According to DFT-PBEsol, In4NAs2Bi (space group R3m) has a bulk elastic modulus of 54 GPa.
According to DFT-PBEsol, CsNa2BiF6 (space group R3) has a bulk elastic modulus of 28 GPa.
According to DFT-PBEsol, Ta6Cu3Ag (space group Amm2) has a bulk elastic modulus of 194 GPa.
According to PET-OMat-S (machine-learned potential), trigonal Mg<sub>5</sub>Hg<sub>3</sub>S<sub>8</sub> (space group P3m1, no. 156) has a bulk elastic modulus of 53 GPa.
According to PET-OMAD-S (machine-learned potential), cubic TiIrRhCu (space group F-43m, no. 216) has a bulk elastic modulus of 223 GPa.
At the DFT-PBEsol level, Al2HfN (space group Immm) shows a bulk elastic modulus of 137 GPa.
According to MACE-MPA-0 (machine-learned potential), tetragonal TaCoIr<sub>2</sub> (space group I-4m2, no. 119) has a bulk elastic modulus of 276 GPa.
According to MACE-MPA-0 (machine-learned potential), orthorhombic AlNb<sub>2</sub>Mo<sub>3</sub> (space group Cmmm, no. 65) has a bulk elastic modulus of 209 GPa.
According to DFT (LDA), orthorhombic Ge<sub>2</sub>As<sub>2</sub>O (space group Cmc2<sub>1</sub>, no. 36) has a bulk elastic modulus of 33 GPa.
According to DFT-PBEsol, trigonal Hf<sub>3</sub>NbGa<sub>2</sub>N<sub>2</sub> (space group P3m1, no. 156) has a bulk elastic modulus of 175 GPa.
At the MACE-MPA-0+D3(BJ) (machine-learned potential) level, triclinic AlClIBr (space group P1, no. 1) shows a bulk elastic modulus of 18 GPa.
According to DFT-PBEsol, Ga3AsS2 (space group Immm) has a bulk elastic modulus of 80 GPa.
According to DFT-PBEsol, tetragonal HfAu<sub>3</sub> (space group I4/mmm, no. 139) has a bulk elastic modulus of 177 GPa.
At the DFT (LDA) level, Ca2Cu2AsSb (space group P-6m2) shows a bulk elastic modulus of 68 GPa.
According to PET-OMAD-S (machine-learned potential), rhombohedral InGa<sub>4</sub>As<sub>4</sub>Sb (space group R3m, no. 160) has a bulk elastic modulus of 56 GPa.
According to hybrid DFT (HSE06), orthorhombic WPt (space group Amm2, no. 38) has a bulk elastic modulus of 324 GPa.